ZnBr3 (C2) / r2SCAN / compression modulus: 7 GPa